DFT results

r²SCAN predicts that Ir2Ga2Si in P-3m1 has a nearest neighbours (Ir–Si) of 2.47 Å and a nearest neighbours (Ir–Ga) of 2.54 Å.

r²SCAN predicts that Hf6MnGa2 in P-62m has a nearest neighbours (Hf–Mn) of 2.62 Å and a nearest neighbours (Hf–Ga) of 2.90 Å.